Compound; Space group; Case; Theory; Remark; Result; expt.
monoclinic Sn3ZrS8; P2/m; -; rev-vdW-DF2; -; "lattice parameter along the a axis 8.590 Å; b 3.673 Å; c-axis lattice parameter 8.776 Å; crystallographic density D_x 4.238 g/cc; average distance from each atom to its closest neighbor 2.578 Å; conventional unit-cell parameter β 95.05 °"; -
CrPd4; I4/m; -; HSE06 hybrid DFT; not the ground state; magnetization M 0.73 μB per atom; -
(001)-oriented orthorhombic Al2CuPd6 surface; Fmmm; 12.1-Å-thick slab; r2SCAN+D3(BJ); -; calculated energy gap 0.00 eV; -
monoclinic Ca3SrS2Cl4; Pm; -; r2SCAN+D3(BJ); -; "hole eff. mass (directional harmonic avg.) 1.083 m_e; G_Hill 13.80 GPa; aggregate Young's modulus Y (VRH) 34.80 GPa; mixing enthalpy with respect to R-3m Ca2SCl2 and R-3m Sr2SCl2 7.278 meV atom⁻¹; polycrystalline Poisson's ratio ν (Hill average) 0.261"; -
C14 Co2Ta; P63/mmc; zirconium substituting for cobalt (site 1 of 2), 1/24 substitution; r2SCAN meta-GGA; -; "DOS near E_F (about ±0.4 eV) 1.196 states/eV per atom; DOS spin polarization near E_F -17.47 %; largest atomic spin magnetic moment 1.742 μB"; -
tetragonal ZnAl2Ba12; I4/m; -; HSE06 hybrid DFT; -; calculated energy gap 0.00 eV; -
cuprite (red copper oxide); -; (311)-oriented surface, 7.6-Å-thick slab; HSE06 hybrid DFT; -; calculated direct band gap 0.905 eV; bulk Cu2O (Pn-3m): band gap 2.2 eV (direct)
orthorhombic GeSi3C3Sn; Amm2; -; r2SCAN meta-GGA; -; formation enthalpy 0.22 eV per atom; -
trigonal InHgCsCl6; P312; -; HISS; -; calculated direct band gap 4.805 eV; -
monoclinic Al7Ti; C2/m; -; HSEsol; -; DOS near E_F (about ±0.4 eV) 0.401 states/eV per atom; -
monoclinic Cd2Fe7MnTa2; Pm; -; r2SCAN meta-GGA; -; magnetization M 1.15 μB per atom; -
orthorhombic CuCo5Ti6; Immm; -; DFT-LDA; -; "DOS near E_F (about ±0.4 eV) 1.219 states/eV per atom; largest atomic spin magnetic moment 0.008 μB"; -